1. orthorhombic La$_{2}$Pt$_{5}$Zn$_{5}$ in Pmmm, #47, neutral platinum vacancy (next to 4 Pt and 4 Zn), 24-atom supercell, referenced to the pure elements: DFT-PBEsol formation energy 1.86 eV